First-principles data

Q: What does the Bethe-Salpeter equation for an X-ray absorption spectrum (on r2SCAN's bands) give for CaO3Pt (Cmcm) (element: O, site: O1) (remark: at one of O's 2 sites)?
A: The cross-section at the first peak of the O K edge by the Bethe-Salpeter equation is 2.62 Mb.

Q: What does DFT-r2SCAN give for Ca2GePd3 (R-3m)?
A: The root-mean-square Fermi velocity is 6.88 10⁵ m/s, the plasma frequency along a is 3.44 eV, the plasma frequency along b is 3.44 eV and the plasma frequency along c is 5.33 eV.

Task: estimate the phonons at Γ and the response to a field (r2SCAN) result for ordered Mg0.75Zn0.25S (P-43m).
Answer: static permittivity, as AMSET was given it 6.8 and polar phonon's effective energy 49 meV

Q: What does DFT-r2SCAN give for KMgP (P4/nmm)?
A: The net moment is 0.0 μB per atom.

Task: estimate the r2SCAN+rVV10 result for BrF3RbSb (P-1).
Answer: lattice thermal conductivity along a at 300 K by the Boltzmann equation in r2SCAN 0.77 W/(m K), lattice thermal conductivity along b at 300 K by the Boltzmann equation in r2SCAN 0.62 W/(m K), lattice thermal conductivity along c at 300 K by the Boltzmann equation in r2SCAN 0.64 W/(m K), free path beyond which half of the heat is carried at 300 K by the Boltzmann equation in r2SCAN 3.7 nm, mean lattice thermal conductivity with one isotope of each element at 300 K by the Boltzmann equation in r2SCAN 0.66 W/(m K) and share of the heat-carrying phonons' scattering that is by four-phonon collisions at 300 K by the Boltzmann equation in r2SCAN 17.2 %

Q: What does DFT-r2SCAN give for the (10-11) surface of eta-TiNi3 (P63/mmc) (no spin)?
A: The surface energy is 2.7 J/m².

Task: estimate the DFT-r2SCAN result for Ca3InN3 (P63/m).
Answer: volume 17 Å³ per atom

Q: What does DFT-PBEsol give for ordered Mg0.5Zn0.5O (P3m1) (temperature: 300)?
A: The lattice thermal conductivity in its best direction at 300 K by the Boltzmann equation in PBEsol is 46.68 W/(m K), the mean lattice thermal conductivity with one isotope of each element at 300 K by the Boltzmann equation in PBEsol is 45.47 W/(m K), the share of the heat-carrying phonons' scattering that is by four-phonon collisions at 300 K by the Boltzmann equation in PBEsol is 8.0 %, the free path beyond which half of the heat is carried at 300 K by the Boltzmann equation in PBEsol is 73.6 nm, the lattice thermal conductivity along a at 300 K by the Boltzmann equation in PBEsol is 46.68 W/(m K) and the lattice thermal conductivity along b at 300 K by the Boltzmann equation in PBEsol is 46.68 W/(m K).